First-principles data

Compound  System  Method  Solution energy of As on the Ge site [eV]  Solution energy of As on the Ge site at saturation [eV]  Relaxation volume of As on the Ge site [Å^3]
EuGe2-type SrGe₂  As as a dilute alloying solute  DFT-r2SCAN  -0.04  1.19  4.2